Formula; Symmetry; Case; observed; Functional; Remark; Total magnetic moment per atom [μB/atom]
BCr; -; (001) film, with a thickness of about 9 Å; -; PBEsol; -; 0.19
CdCuGeO4; Pmc21; -; -; PBEsol; -; 0.14
MoRu3; Fm-3m; -; -; LDA; -; 0.00
FeNi(11-20) surface; P-6m2; 7.6 Å thick layer; -; vdW-DF-C09; -; 1.70
orthorhombic CrO3Y(100) surface; -; 11.1 Å thick layer; -; PBEsol; not the ground state; 0.60
Co2Cu; I4/mmm; -; -; r2SCAN; -; 1.20
CdNiO2; -; sheet; -; PBEsol; -; 0.36
EuO2Sr; P4/mmm; -; -; r2SCAN; -; 1.75
CsFe2As2; I4/mmm; -; -; PBE; -; 0.33
CoFe; -; (010) film, ≈10-Å-thick layer, film plane {110} in the underlying cubic frame; -; optB88-vdW; -; 2.15
Ni4Rh; Immm; -; -; PBE; -; 0.66
CuFe2O4; Fd-3m; -; saturation moment per atom 0.186 μB (inverse spinel); PBE; -; 0.43
CoAg; R-3m; -; -; WC; -; 0.84
O3TiV; R3c; -; -; revPBE; -; 0.38
Cl3FeRb; P6_3/mmc; -; -; r2SCAN; -; 0.80
AlCoCuW(110) surface; P4mm; 5.9 Å thick layer; -; PBEsol; -; 0.21
As2CaCo2; -; (101) film, ~11 Å thick, indexed on the ordered crystal's axes; -; rVV10; -; 0.06
Te3V2; R-3; -; -; PBE; -; 0.81
CoRh; R-3m; -; -; LDA (VWN); -; 1.06
Ca2CoO12Si4Zn; C2; -; -; PBE+U; -; 0.15
NbO4Ti; I-4m2; -; -; PBE; -; 0.12
Na2CeYSe4; C2/m; (010) surface, 4.2 Å film; -; r2SCAN; -; 0.12
CoFeNi(11-20) surface; P3m1; 6.1 Å thick layer; -; PBE; -; 1.74
FeN2Ta(11-20) surface; P-6m2; 8.8 Å thick layer; -; PBE; -; 0.61
NiPt2(0001) surface; P-3m1; 12.9 Å thick layer; -; PBE; -; 0.52
corundum O3V2(0001) surface; R-3c; 9.5 Å thick layer; -; PBEsol; -; 0.54
O4TiV; Cmcm; -; -; WC; -; 0.15
Au2Mn; I4/mmm; -; saturation moment per atom 1.16 μB (in a saturating field, field-induced ferromagnetic state, above 20 kOe); PBEsol; -; 1.33
Al2Cu; -; (100) film, about 13 Å thick, with Ru for the outermost Cu; -; PBE; -; 0.07
CdIrO3; Cmcm; -; -; r2SCAN; -; 0.20
BFe; -; (001) film, ca. 8 Å thick, outermost iron exchanged for nickel; -; r2SCAN; -; 0.76
Al3Cd2CrS8; R-3m; -; -; WC; -; 0.21